Calculated properties

interstitial O near the interface of amorphous Al2O3 on monolayer MoS2, 5.5 Å into the amorphous Al2O3 from interface 1, bonded to 2 Al + 1 O at charge +1, bonded to 3 Al at charge -2, Fermi level at the VBM of monolayer MoS2, against O2 molecules; r2SCAN+rVV10 (remark: one site in one model; not checked against measurements); E_form(q = +1) 0.41 eV; E_form(q = 0) 0.23 eV
CO-precovered Mo(110) (10.7 CO per nm²) with adsorbed HCO, 1.12 nm² cell; RPBE//rev-vdW-DF2 (remark: the same calculation in rev-vdW-DF2 missed its lab check on clean surfaces); formation energy (gas-phase references: CH4, H2O, H2) 2.62 eV; change in adsorbate binding energy from the clean surface (positive = weakened, negative = strengthened) 1.67 eV